First-principles data

Calculations on monoclinic Sr4CaCdO6 (C2/m, no. 12) with AM05 yield a me* of 0.38 m0.
With MVS, we obtain for monoclinic Mg3Zn3GeO8 (C2/m, no. 12) a me* of 0.31 m0.
Calculations on orthorhombic CsSnCl3 (Pnma, no. 62) with HSE06 yield a me* of 0.86 m0.
Calculations on monoclinic KInSiGeO6 (C2, no. 5) with r2SCAN yield a me* of 0.39 m0.
With r2SCAN, we obtain for CsKAgSb (Ama2) a me* of 0.69 m0.
Calculations on monoclinic K2TeBr4I2 (C2/m, no. 12) with optB86b-vdW yield a me* of 0.60 m0.
Calculations on rhombohedral Mg3Sb2O8 (R-3m, no. 166) with PBEsol yield a me* of 0.28 m0.
Calculations on K2TeSOF4 (Cm) with r2SCAN yield a me* of 1.02 m0.